With PET-OMAD-S (machine-learned potential), we obtain for trigonal Ga<sub>2</sub>Al<sub>4</sub>AsP<sub>5</sub> [P3m1] (remark: without LO-TO splitting) an ω<sub>max</sub>(Γ) of 456 1/cm. Calculations on PdNi5B2 [Immm] with HSE06 hybrid DFT yield a theoretical band-gap energy of 0.00 eV. With rev-vdW-DF2, we obtain for tetragonal CSi<sub>4</sub> [I-4m2] an electronic density of states near the Fermi level (within about 0.2 eV) of 0.080 states/eV per atom. Calculations on orthorhombic Mg<sub>5</sub>In intermetallic [Amm2] with HSEsol yield a theoretical band-gap energy of 0.00 eV.